Calculated properties

Q: What does r²SCAN+rVV10 give for LiSrHoSe₃ (C2/m, No. 12)?
A: The mean Li Bader volume is 4.0 Å^3, the mean Sr Bader volume is 19.3 Å^3, the mean Ho Bader volume is 15.8 Å^3 and the mean Se Bader volume is 36.9 Å^3.

Q: What does r²SCAN shifted to the HSE06 gap give for CaZnSi₂N₄ (I4̄, No. 82)?
A: The refractive index perpendicular to the c axis at 589 nm is 2.20 and the refractive index along the c axis at 589 nm is 2.16.

Q: What does r²SCAN give for Y3Cu4Si4 (Immm)?
A: The mean Y Bader volume is 15.2 Å^3, the mean Cu Bader volume is 16.2 Å^3 and the mean Si Bader volume is 19.8 Å^3.

Task: estimate the r²SCAN result for NbV₄In (F4̄3m, No. 216).
Answer: ε_2^inter(0.5 eV) 143, ε_2^inter(0.75 eV) 74, ε_2^inter(1 eV) 46, ε_2^inter(1.25 eV) 43, ε_2^inter(1.5 eV) 34 and ε_2^inter(2 eV) 25

Q: What does r²SCAN give for LaHg₂ (P6/mmm, No. 191)?
A: The Fermi-level density of states g(E_F) in the presence of SOC is 0.67 per eV per atom.

Q: What does r²SCAN give for PuCoSbH (P3m1)?
A: The magnitude of the spin contribution to the plutonium magnetic moment in the presence of SOC is 4.35 Bohr magnetons and the magnitude of the spin contribution to the cobalt magnetic moment in the presence of SOC is 1.26 Bohr magnetons.

Task: estimate the r²SCAN result for LaIr3Pd2 (P6/mmm).
Answer: distance between nearest iridium atoms 2.65 angstrom, d_NN(Ir–Pd) 2.68 angstrom and d_NN(La–Pd) 3.06 angstrom

Task: estimate the r²SCAN result for Pd₄ZnAl₃ (R3̄m, No. 166).
Answer: reflectance dip wavelength 440 nm and reflectance at the local minimum of the reflection spectrum 18 %

Task: estimate the r²SCAN result for SrMgPt₂Ga (I4̄m2, No. 119).
Answer: d_NN(Mg–Pt) 2.61 angstrom, d_NN(Pt–Ga) 2.61 angstrom and d_NN(Sr–Pt) 3.27 angstrom

Task: estimate the r²SCAN result for NaPa2WO8 (Cmmm).
Answer: V/N 14 A^3/atom

Q: What does r²SCAN give for Pd5CuIn2 (Pbam)?
A: The d_NN(Pd–Cu) is 2.64 angstrom and the d_NN(Pd–In) is 2.74 angstrom.

Q: What does r²SCAN give for Cs₇Au₄At (Cm, No. 8)?
A: The E_form is -0.5 eV per atom.

Task: estimate the r²SCAN result for Mg₂PdGa₂ (C2/m, No. 12).
Answer: avg. Bader charge (Mg) 1.56 e, avg. Bader charge (Pd) -1.60 e and avg. Bader charge (Ga) -0.76 e

Q: What does r²SCAN give for Sc₂Pd₆Al (R3̄m, No. 166)?
A: The E_form is -0.8 eV per atom.

Task: estimate the r²SCAN + SOC result for ZnBeSi₂N₄ (I4̄, No. 82).
Answer: spin splitting ΔE_VB 1 meV and conduction-band spin splitting 0.00 meV

Q: What does r²SCAN+rVV10 give for Rb₆SrCl₈ (Fm3̄m, No. 225)?
A: The principal component of the electric field gradient at the rubidium site is 1.98 ×10²¹ V/m², the Rb-site field-gradient asymmetry parameter is 0.70, the magnitude of e²qQ/h at the Rb site is 6.40 MHz, the Rb NQR frequency ν_NQR (highest line) is 3.45 MHz and the principal component of the electric field gradient at the strontium site is 0.00 ×10²¹ V/m².

Q: What does r²SCAN give for ScZr₅ (Amm2, No. 38)?
A: The elastic stiffness C44 is 49.7 GPa, the elastic stiffness C55 is 37.2 GPa and the elastic stiffness C66 is 39.2 GPa.

Q: What does r²SCAN give for Mn2Pt3Cu3 (Pmmm)?
A: The magnitude of the spin contribution to the manganese magnetic moment in the presence of SOC is 4.02 Bohr magnetons.

Task: estimate the r²SCAN+rVV10 result for CaLa5Te8 (I-4).
Answer: bulk modulus B 52 GPa

Task: estimate the r²SCAN result for Y₄Rh₇As₆ (Im3̄m, No. 229).
Answer: As 4p electron count per atom (filled states) 3.5 and arsenic 4p band centre (filled states only, Fermi level at zero) -4.50 eV

Q: What does r²SCAN give for Ca3IrIn3Sn2 (P-62m)?
A: The CIELAB lightness L* is 79, the CIELAB a* is -4, the b* coordinate in CIELAB colour space is 9 and the CIELAB chroma C* is 10.

Q: What does r²SCAN give for Cs₂(H₃PO₄)(SeO₄) (P2₁/c, No. 14)?
A: The elastic stiffness C44 is 6.6 GPa, the elastic stiffness C55 is 15.0 GPa, the elastic stiffness C66 is 4.7 GPa, the elastic stiffness C15 is 0.3 GPa, the elastic stiffness C25 is 3.9 GPa and the elastic stiffness C35 is -4.9 GPa.

Q: What does r²SCAN+rVV10 give for C₅H₁₂CuIN₂S (P1̄, No. 2)?
A: The elastic stiffness C11 is 35.6 GPa, the elastic stiffness C12 is 9.3 GPa, the elastic stiffness C13 is 10.8 GPa, the elastic stiffness C22 is 20.3 GPa, the elastic stiffness C23 is 9.5 GPa and the elastic stiffness C33 is 28.7 GPa.

Q: What does r²SCAN+rVV10 give for C₁₀H₁₃NOS (P1̄, No. 2)?
A: The energy above the convex hull is 145 meV per atom, the cohesive energy is 4.69 eV per atom and the volumetric mass density is 1.34 g/cm³.